DFT results

- interstitial H near the interface of SiO2 on the polar faces of 4H-SiC (model 3), 2.4 Å into the amorphous SiO2 from interface 2, the C face, (000-1), of 4H-SiC against SiO2, bonded to 1 O at charge +1, bonded to 1 O at charge -1: HISS (remark: one site in one model; includes a wider rearrangement of the stack; its rebonding leaves an atom further out short of a bond; involves a charge that breaks a bond of the interface's own; the H stays a proton, with its electrons on the stack's own atoms; its depth differs with its charge; the same calculation in HSE06 missed its lab check) effective electron correlation energy, U_eff, of the defect in charge state 0 1.02 eV